{"formula": "cubic RhZrAs (110) surface", "sg": "F-43m", "case": "8.5 Å slab", "xc": "DFT (LDA)", "remark": "doubtful: it includes the strain energy of another functional's geometry", "E_surf [J m-2]": 2.01}